Formula; Space group; Functional; Result
K2Ag2TeO6; #12; r2SCAN; atomic volume 15.8 A^3/atom
Fr3CmSb2O6; #164; r2SCAN; enthalpy of formation -2.01 eV/atom
AgReCl6; #12; r²SCAN+rVV10; "m*h (∥ [101]) 0.95 mₑ; effective mass of holes in the b direction 5.4 mₑ; hole mass mh at 3 degrees from [10−1] 13 mₑ"
Sr4Au9Ga13; #187; r2SCAN; "partial DOS of Sr 4d states at EF per eV and Sr atom 0.37; partial DOS of Au 5d states at EF per eV and Au atom 0.098; partial DOS of Ga 4s states at EF per eV and Ga atom 0.080; partial DOS of Ga 4p states at EF per eV and Ga atom 0.38"
C8H5NOS2; #33; r²SCAN+rVV10; "E_above_hull 258 meV atom⁻¹; E_coh 5.16 eV/atom; calculated density 1.68 g/cm3"
La2Ni7Al3; P2/m; r2SCAN; density of states at the Fermi level 0.66 per eV per atom
Ca2CuSb2; #36; r²SCAN+rVV10; "average net Bader charge per Ca atom 1.39 e; average net Bader charge per Cu atom -0.16 e; average net Bader charge per Sb atom -1.31 e"
La4Ag3Sn; #139; r2SCAN; "number of 5d electrons per lanthanum atom in filled states 2.2; barycentre of the filled part of the La 5d band referenced to the Fermi energy -1.74 eV; number of 4f electrons per lanthanum atom in filled states 0.1; barycentre of the filled part of the La 4f band referenced to the Fermi energy -1.40 eV; number of 4d electrons per silver atom in filled states 9.7; barycentre of the filled part of the Ag 4d band referenced to the Fermi energy -4.95 eV"